TlBi (Pm-3m): calculated and measured properties

Lattice constant a
- calculated, PBEsol: 3.885 Å
- lab: 3.98 Å (CsCl type)
- lab: 3.988 Å (CsCl type (B2))